crystal	space group	system	method	result
BiInSe2Te	R3m, #160	-	PBE+D3(BJ)	theoretical smallest direct gap 0.484 eV
ordered Ge0.5Si0.5O2	P21/c, #14	(001) surface plane, film thickness 9.4 Å	HSE06@PBE	CBM depth below vacuum 4.0 eV
1T-HfS2	P-3m1, #164	-	optB86b-vdW	theoretical smallest direct gap 1.823 eV
TiHfCN	I-4m2	V substituting for Ti, 1 in 8	PET-OMAD-S (machine-learned potential)	ΔE_sub 1.6 eV
ordered In0.5Ga0.5N	Pmn21, #31	(100) surface plane, film thickness 6.8 Å	PBE+D3(BJ)	CBM depth below vacuum 4.7 eV
LiBaB3S6	Cc, #9	-	PBE+D3	electron effective mass 1.71 m_e
rock salt PbSe	-	(001) surface plane, film thickness 12.4 Å	DFT (PBE)	average nearest-neighbor distance ⟨d_NN⟩ 2.883 Å; slab thickness between the outermost nuclei 9.233 Å; minimum atomic pair distance r_min 2.870 Å
ordered InP0.5Sb0.5	R3m, #160	(11-20) surface plane, film thickness 8.9 Å	DFT (PBEsol)	ionization potential 4.9 eV
InGa3Al2P6	Pmm2, #25	-	PW91	theoretical largest energy gap near the Fermi level 1.397 eV; theoretical energy gap between occupied and unoccupied states 1.397 eV
TiSiC2	P63mc	(11-20) surface, 8.1 Å film	DFT (PBEsol)	CBM depth below vacuum 3.7 eV
HfSnS4	Imma	P substituting for S (next to 1 Hf and 2 Sn), 1 in 16	DFT (LDA)	total spin magnetic moment of the cell 1 μB; largest on-site spin moment 0.240 μB
Sn3S4Se2	C2/m, #12	two-dimensional structure, 2 layers thick	HSE06@PBE	CBM depth below vacuum 5.0 eV
Se	P3121	As substituting for Se, under +3% of biaxial strain in the (0001) plane, 1 in 27	PBE+D3(BJ)	cell parameter a 4.183 Å; lattice constant c 4.999 Å; average of the 2 shortest interatomic distances from the doping site 2.463 Å; relative change in volume per atom -0.994 %
CdHg2S3	P3m1, #156	-	hybrid DFT (HSE06)	theoretical band gap 0.6 eV
HfTi2ZrO8	P422, #89	-	DFT (PBEsol)	formation enthalpy -3.4 eV atom⁻¹
HfTa2Ge2Si4	C222, #21	(001) surface plane, film thickness 13.4 Å	PET-OMat-S (machine-learned potential)	surface energy per unit area 2.1 J m-2